First-principles data

1. hydroxylated (001) surface of monoclinic HfO2 with 7.6 bridging OH groups per nm², C atom (bonded to H and 2 C) of intact adsorbed acetylacetone (enol), surface coverage 0.95 nm⁻²: PBEsol ΔSCF on r2SCAN+rVV10 geometries (remark: its lab check passed, but had no case like this; at best metastable, as a reacted form is lower) EB(C 1s) (adsorbate-free surface E_vac = 0, calibrated to one experimental line) 289.83 eV
2. bare Mo(110), C atom (in C8H20N2Si; bonded to 3 H and C; 4.0 Å above the adsorbate-free surface's top heavy atom; one of 2 alike) of reacted SiH2(NEt2)2 (split into C8H21N2Si (on Mo) and H (on Mo)), coverage 0.65 per nm²: r2SCAN ΔSCF on r2SCAN+rVV10 geometries (remark: its lab check passed, but had no case like this; other products may be lower) C 1s BE (vs. EF, one-point calibration to experiment) 284.64 eV
3. amorphous Si3N4 surface with 4.3 NH2 and 4.3 NH groups per nm², C atom (in a molecule with no bond to the surface; bonded to 3 C and Ru; one of 2 alike) of intact adsorbed Ru(EtCp)2, surface coverage 0.86 nm⁻²: HSE06 ΔSCF on r2SCAN+rVV10 geometries (remark: its lab check passed, but had no case like this; one small patch, and a learned potential made the glass; the surface is metastable, as it has a lower form) EB(C 1s) (adsorbate-free surface E_vac = 0, calibrated to one experimental line) 289.09 eV
4. α-cristobalite SiO2(101) with 4.9 single silanols per nm², C atom (in C6H16O4V; bonded to H, O and 2 C; one of 2 alike) of the adsorbed product of the step O-VO(OiPr)2* + H2O → O-V(OH)2(OiPr)2* (earlier: VO(OiPr)3 binds at O-H and loses OiPr as iPrOH), coverage 0.61 per nm²: HSE06 ΔSCF on r2SCAN+rVV10 geometries (remark: its lab check passed, but had no case like this; the product may have lower forms) EB(C 1s) (adsorbate-free surface E_vac = 0, calibrated to one experimental line) 292.11 eV
5. hydroxylated (-111) surface of monoclinic ZrO2 with 4.5 bridging OH groups per nm², C atom (bonded to 2 H and 2 C) of intact adsorbed (3-aminopropyl)triethoxysilane, surface coverage 0.75 nm⁻²: HSE06 ΔSCF on r2SCAN+rVV10 geometries (remark: its lab check passed, but had no case like this; a bond of the surface opens) EB(C 1s) (adsorbate-free surface E_vac = 0, calibrated to one experimental line) 290.20 eV
6. Si(110), with one H on each top Si atom, C atom (in C5H3F6O2; bonded to 3 F and C; one of 2 alike) of reacted hexafluoroacetylacetone (enol) (turned into C5H3F6O2 (with H from the slab, on Si)), coverage 0.80 per nm²: r2SCAN ΔSCF on r2SCAN+rVV10 geometries (remark: its lab check passed, but had no case like this; other products may be lower) EB(C 1s) (adsorbate-free surface E_vac = 0, calibrated to one experimental line) 296.97 eV
7. bare non-crystalline Al2O3, C atom (bonded to 2 C and N) of intact adsorbed aniline, surface coverage 0.90 nm⁻²: PBEsol ΔSCF on r2SCAN+rVV10 geometries (remark: one small patch, and a learned potential made the glass) EB(C 1s) (adsorbate-free surface E_vac = 0, calibrated to one experimental line) 292.15 eV
8. bare Co(0001), C atom (in C11H10Co2O5; bonded to O and Co, and to Co of the surface) of the adsorbed product of the step CCTBA → CO* + C11H10Co2O5* (CCTBA dissociates at its Co-C bond), coverage 1.19 per nm²: r2SCAN ΔSCF on r2SCAN+rVV10 geometries (remark: its lab check passed, but had no case like this; the product may have lower forms) C 1s BE (vs. EF, one-point calibration to experiment) 285.60 eV